Calculated properties

- bare (110) face of RuAl, O atom (bonded to C, and to Al of the surface; accepting an H bond from O) of intact adsorbed acetylacetone (enol), surface coverage 1.00 nm⁻²: RPBE ΔSCF on r²SCAN+rVV10 geometries (remark: not checked against measurements) core-level O 1s binding-energy shift (relative to O bonded to C in gaseous Hacac, after adding the adsorbate-free surface's work function) -1.62 eV
- monoclinic GaInO4Zn [P2/m], pair made of gallium-site silicon and a zinc-on-gallium antisite, Ga and Zn ordered in rows, charge 0, atom: O with 1 Si at 1.64 Å and 2 Zn at 2.03 to 2.13 Å, 1.6 Å from the defect: HSE06 ΔSCF on r²SCAN geometries (remark: such values missed their lab check) O 1s BE shift referenced to the same crystallographic site in the pristine host 0.25 eV, O 1s XPS chemical shift vs. the mean of all oxygen sites in the defect-free crystal 0.52 eV
- rutile O2Sn [P42/mnm], pair made of tin-site antimony and an oxygen-site vacancy, charge +1, atom: O with 2 Sn at 2.04 to 2.07 Å and 1 Sb at 2.13 Å, 2.1 Å from the defect: PBEsol ΔSCF on r²SCAN geometries (remark: such values missed their lab check) ΔEB(O 1s) relative to the perfect crystal 0.23 eV
- Al2O3 on (001) silicon, O atom (bonded to 1 Si at 1.61 Å and 1 Al at 1.74 Å with an angle of 168°; 3.3 Å from the defect's centre; 1.2 Å into the amorphous Al2O3 from the interface) at a Si dangling bond (backed by three Si) (charge 0; spin moment 1 μB; 0.6 Å into the Si from the interface) in a stack: PBEsol ΔSCF on HSE06 geometries (remark: atoms' shifts narrowly missed their lab check; one small model of the interface; the mean of any spin-split line) O 1s binding energy shift relative to the average inside the defect-free amorphous Al2O3 -1.07 eV
- amorphous In-Ga-Zn-O (In:Ga:Zn = 1:3:2), O atom (of a hydroxyl; neighbours Ga at 1.99 Å (which has 5 O), Ga at 2.00 Å (4 O), In at 2.44 Å (6 O); H at 0.970 Å; 0.97 Å from the defect) at interstitial H (charge +1; as a hydroxyl; nearest metals Ga at 2.5 Å, Ga at 2.6 Å, In at 2.9 Å, In at 3.3 Å and Zn at 3.5 Å): HSE06 ΔSCF on r²SCAN geometries (remark: a learned potential made the glass; without the cell's charged background, about 0.2 eV higher per unit of positive charge) O 1s BE shift vs. mean O BE of the defect-free film 2.35 eV
- amorphous In-Ga-Zn oxide (In:Ga:Zn = 10:1:1), O atom (neighbours Ga at 1.90 Å (which has 4 O), In at 2.10 Å (5 O), In at 2.22 Å (5 O), In at 2.32 Å (6 O); 2.71 Å from the defect) at an O vacancy holding one H (charge +1; as H on metal; the missing O was bonded to 3 In; nearest metals In at 2.1 Å, In at 2.3 Å, In at 2.4 Å, In at 2.9 Å and Zn at 3.2 Å): HSE06 ΔSCF on r²SCAN geometries (remark: not checked against measurements; a learned potential made the glass; without the cell's charged background, about 0.2 eV higher per unit of positive charge) O 1s BE shift vs. mean O BE of the defect-free film 0.89 eV
- amorphous In-Ga-Zn-O (In:Ga:Zn = 2:1:2), O atom (of a hydroxyl; neighbours Ga at 1.88 Å (which has 4 O), Zn at 2.03 Å (4 O), Zn at 2.14 Å (6 O); H at 1.020 Å; 1.02 Å from the defect) at interstitial H (charge +1; as a hydroxyl; nearest metals Ga at 2.3 Å, Ga at 2.3 Å, Zn at 2.7 Å, In at 2.8 Å and Zn at 3.0 Å): LAK ΔSCF on r²SCAN geometries (remark: a learned potential made the glass; without the cell's charged background, about 0.2 eV higher per unit of positive charge) O 1s BE shift vs. mean O BE of the defect-free film 1.60 eV
- W(110)/a-SiO2/W(110) (+1.8 O/nm²), O atom (bonded to 2 Si at 1.64 to 1.72 Å and 1 W at 2.46 Å; 2.5 Å into the amorphous SiO2 from the electrode's outer plane) in a stack: r²SCAN ΔSCF (remark: atoms' shifts narrowly missed their lab check; one small model of the interface; the stack has a lower, rebuilt form; the shift's zero is unsure by a few tenths of an eV) ΔBE(O 1s) vs. the mean in amorphous SiO2 at 3–5.5 Å from the metal -0.68 eV